DFT results

1. CoFe in R-3m: WC net spin moment 1.95 μB/atom; vs expt.: CoFe (Pm-3m): saturation moment per atom 2.5 μB (0 K)
2. BaSrRu<sub>2</sub>O<sub>6</sub> in Amm2: r²SCAN (remark: doubtful) net spin moment 0.34 μB/atom
3. BiVSe<sub>4</sub> in P-6m2: PBE+D3(BJ) net spin moment 0.17 μB/atom
4. rhodochrosite (MnCO3) in R-3c: RPBE+U (remark: not the ground state) net spin moment 1.00 μB/atom